Calculated properties

Formula	Space group	System	Functional	Density of states within about 0.2 eV of the Fermi level [states/eV per atom]
Cu	Fm-3m	(001) surface, 10.7 Å film	DFT-LDA	0.293